DFT results

1. hydroxylated monoclinic ZrO2(-111), with 4.5 bridging OH per nm², reaction O-Zr(NMe2)3* → O-ZrH(NMe2)2* + MeN=CH2 (β-hydride elimination; following O-H* + Zr(NMe2)4 → O-Zr(NMe2)3* + HNMe2; the grafted Zr is bonded to two O of the surface), 1.33 nm² cell: HSE06-D3(BJ)//r2SCAN+rVV10 (remark: not checked against measurements) reaction energy (to the separated products) 2.54 eV, reaction energy (to the separated products, at the best site found) 2.26 eV, reaction energy (to the adsorbed products, before desorption) 1.73 eV, desorption energy of the gaseous product 0.80 eV